DFT results

DFT (LDA) predicts that the (110) surface of diamond (carbon) (8.8 Å film, hydrogen-capped) has an electron affinity of 1.2 eV. hybrid DFT (HSE06) predicts that the (100) surface of hafnium titanate (HfTiO4) [I-4m2] (7.8 Å film) has an electron affinity of 3.4 eV.